Calculations on stepped Mo(321) with one Mo atom at a depth of 4.0 Å replaced by W with BEEF-vdW on rescaled rev-vdW-DF2 geometries (remark: the same calculation in rev-vdW-DF2 missed its lab check on pure metals) yield a W_Mo defect formation energy with chemical potentials from solid W and solid Mo of 0.01 eV.

Calculations on a single substitutional Co impurity in the surface plane of Ir(111) with BEEF-vdW on rescaled rev-vdW-DF2 geometries (remark: the same calculation in rev-vdW-DF2 missed its lab check on pure metals) yield a substitutional formation energy referenced to ferromagnetic solid Co and to solid Ir of 0.16 eV and a segregation energy relative to the equivalent site 4.4 Å below the surface (negative if this site is favored) of -0.04 eV.

With r2SCAN+rVV10 on rescaled rev-vdW-DF2 geometries, we obtain for a single W_Si defect 4.2 Å beneath the Si-terminated TaSi2(10-12) surface (remark: the same calculation in rev-vdW-DF2 missed its lab check on pure metals) a W_Si defect formation energy with chemical potentials from solid W and solid Si of 2.47 eV.

Calculations on a single Ti-for-Si substitution 2.5 Å under the mixed Ni–Si termination of NiSi(111) (cell edges b₀ < a₀ < c₀) with BEEF-vdW on rescaled rev-vdW-DF2 geometries (remark: the same calculation in rev-vdW-DF2 missed its lab check on pure metals) yield a Ti_Si defect formation energy with chemical potentials from solid Ti and solid Si of 0.22 eV and a segregation energy relative to the equivalent site 4.9 Å below the surface (negative if this site is favored) of -0.25 eV.